{"compound": "Sc2InN", "space_group": "No. 194", "method": "r2SCAN, from the Fermi surface", "average plasma frequency ωp [eV]": 4.26}
{"compound": "YRu2Al10", "space_group": "Cmcm", "method": "r2SCAN, from the Fermi surface", "average plasma frequency ωp [eV]": 2.16}
{"compound": "BiSb4Te7", "space_group": "No. 164", "method": "r2SCAN, from the Fermi surface", "average plasma frequency ωp [eV]": 3.22}
{"compound": "AcNi2Sn2", "space_group": "No. 70", "method": "r2SCAN, from the Fermi surface", "average plasma frequency ωp [eV]": 3.26}
{"compound": "Ta3Pd2", "space_group": "No. 139", "method": "r2SCAN+rVV10, from the Fermi surface", "average plasma frequency ωp [eV]": 4.86}
{"compound": "Zr3B4", "space_group": "No. 71", "method": "r2SCAN, from the Fermi surface", "average plasma frequency ωp [eV]": 4.28}
{"compound": "Nb3C", "space_group": "No. 59", "method": "r2SCAN, from the Fermi surface", "average plasma frequency ωp [eV]": 3.84}
{"compound": "Y4Ni3Ir", "space_group": "No. 25", "method": "r2SCAN, from the Fermi surface", "average plasma frequency ωp [eV]": 3.61}
{"compound": "ZrVSi", "space_group": "No. 129", "method": "r2SCAN+D4, from the Fermi surface", "average plasma frequency ωp [eV]": 3.69}
{"compound": "ZrFe3Si2", "space_group": "No. 12", "method": "r2SCAN, from the Fermi surface", "average plasma frequency ωp [eV]": 1.70}
{"compound": "CaSc3AsSe3", "space_group": "No. 221", "method": "r2SCAN, from the Fermi surface", "average plasma frequency ωp [eV]": 4.17}
{"compound": "Y3MgN", "space_group": "No. 221", "method": "r2SCAN, from the Fermi surface", "average plasma frequency ωp [eV]": 1.82}
{"compound": "TiTa2Mo", "space_group": "No. 216", "method": "r2SCAN, from the Fermi surface", "average plasma frequency ωp [eV]": 7.57}
{"compound": "Ge4SbTe5", "space_group": "Immm", "method": "r2SCAN+rVV10, from the Fermi surface", "average plasma frequency ωp [eV]": 4.32}
{"compound": "HfTi3N4", "space_group": "No. 65", "method": "r2SCAN, from the Fermi surface", "average plasma frequency ωp [eV]": 6.80}
{"compound": "Sc2Ni2Sn", "space_group": "P4/mbm", "method": "r2SCAN, from the Fermi surface", "average plasma frequency ωp [eV]": 4.31}